First-principles data

At the HSE06 level, a Ge substitutional on As in CuAu-ordered GaAlAs2 (chemically ordered alloy) shows a distance from the Ge atom to its nearest neighbour, Al (charge 0) of 2.43 Å and a displacement of the Ge atom from the lattice site (charge 0) of 0.06 Å.